- Bi$_{6}$Te$_{5}$Se (P3m1, trigonal): PET-OMAD-S+D3(BJ) (machine-learned potential) E$_{form}$ -0.22 eV per atom
- Tl$_{3}$AlGa$_{2}$S$_{3}$Se$_{3}$ (Cm, monoclinic): r2SCAN meta-GGA (remark: doubtful: it includes the strain energy of another functional's geometry) E$_{form}$ -0.49 eV per atom
- PbBeS$_{2}$ (R$\bar{3}$m, rhombohedral): DFT (PBEsol) E$_{form}$ -0.45 eV per atom
- Sr2HfSnO6 (I4/m): AM05 E$_{form}$ -2.88 eV per atom
- Hf2N2S (P63/mmc): SevenNet-l3i5 (machine-learned potential) E$_{form}$ -1.82 eV per atom
- FeCo$_{2}$Sn$_{3}$ (Cmmm, orthorhombic): AM05 E$_{form}$ -0.12 eV per atom
- Nb2CoB2 (P4/mnc): DFT (PBE) E$_{form}$ -0.58 eV per atom
- Cu4SSeTe2 (P3m1): DFT (PBE) E$_{form}$ -0.08 eV per atom